Calculated properties

Compound	Space group	System	Method	Remark	Result
LaTl2	P63/mmc	-	DFT (PBE)	-	N(E) within ~0.2 eV of E_F 0.616 states/eV per atom
Ca6As2Cl3Br3	P4mm	-	PBE0	doubtful: it includes the strain energy of another functional's geometry	energy difference ΔE with respect to the P-4m2 ordered configuration 0.164 meV atom⁻¹
PbZn2SeTe2	Cm	-	DFT (r2SCAN)	-	electron effective mass 0.44 m_e
Mn2CoPd	P4/mmm	-	DFT (PBE)	without LO-TO splitting	highest Γ-point phonon frequency 271 1/cm
In2SeS	P-3m1	-3% (0001) biaxial strain	PBE+D3(BJ)	-	atomic volume 26.7 Å3/atom
HfZr2CN2	P3m1	-	DFT (PBE)	-	atomic volume 12.3 Å3/atom
RhCoAl2	C2/m	-	DFT (r2SCAN)	not the ground state	net magnetization 0.33 μ_B/atom
YScAl2O6	P-3m1	-	MACE-MPA-0 (machine-learned potential)	-	VRH shear modulus G 85.92 GPa; VRH Young's modulus 221.2 GPa; stiffness matrix element C11 252.6 GPa; stiffness matrix element C12 121.0 GPa; stiffness matrix element C13 138.4 GPa; stiffness matrix element C33 263.6 GPa
GeTiO4	P312	biaxially strained by +1% in the (0001) plane, cell otherwise fixed	DFT (PBEsol)	-	computed band gap 3.95 eV
Ge3Si3N8	Pm	+3% axial strain in the [100] direction	GLLB-SC	-	electron effective mass 0.36 m_e
Sc2Os2O7	Fd-3m	-	SevenNet-0 (machine-learned potential)	-	atomic volume 11.3 Å3/atom
GeZr2TiO8	C2/m	-	DFT (PBE)	doubtful: it includes the strain energy of another functional's geometry	formation energy per atom -2.74 eV atom⁻¹
Cd2SSe	R3m	-	DFT (PBE)	-	atomic volume 27.9 Å3/atom
Hf3SiO8	Immm	+0.8% axial strain in the [010] direction	DFT (PBEsol)	-	lattice constant a 6.157 angstrom; cell parameter along the b axis 6.604 angstrom; c-axis lattice parameter 6.617 angstrom; ρ 8.537 g/cm³; mean distance to the closest neighbouring atom 1.909 angstrom; shortest Si–neighbor distance in the first coordination shell 1.811 angstrom
Ge2SbInS5	P3m1	-	DFT (LDA)	-	computed band gap 0.55 eV
Mg2CdZnO4	P4/mmm	-1% (110) biaxial strain	DFT (PBEsol)	-	lattice constant a 4.397 angstrom; c-axis lattice parameter 4.358 angstrom; ρ 5.723 g/cm³; mean distance to the closest neighbouring atom 2.179 angstrom; shortest Mg–neighbor distance in the first coordination shell 2.179 angstrom; longest Mg bond length in the first coordination shell 2.199 angstrom